Simulation summary

We ran r²SCAN on an interstitial Ir impurity in hydrogenated silicon carbonitride dielectric (amorphous SiCN:H, [H] = 39 at.%) (defect charge 0, energetically preferred site of each cell, arithmetic mean over cells) (remark: this method missed its lab check; the glass is a bond-switching model) and found that its first-neighbour distance of the Ir atom is 1.61 Å.